First-principles data

- bare copper(111) versus amorphous SiO2, OH coverage 4.1 nm⁻², initial uptake of HfI4 after the inhibitor (dimethylamino)trimethylsilane (100 Pa; a full layer wherever it stays), precursor at 10 Pa: transition-state theory on r2SCAN+rVV10 (no better than guessing on published processes) (remark: this method missed its lab check on sticking probabilities; first steps on ideal surfaces, not a film's selectivity; one patch of a glass that a learned potential made; the reference surface relaxed to a lower form; the slab has a lower form; this approach missed its lab check on selectivity; uptake on Cu(111) may be too high; uptake on SiO2 may be too high) log10(R_Cu(111)/R_SiO2) for uptake at 150 °C 22.7, log10(R_Cu(111)/R_SiO2) for uptake at 250 °C 19.3